DFT results

GGA-PBEsol run on CsKAg4Cl4IBr (space group Pm, monoclinic) (remark: doubtful: the cell and its end members may not have kept one structure) finished: energy of mixing from Cs2Ag4Cl4IBr and K2Ag4Cl4IBr in the Pm structure = 2.809 meV/atom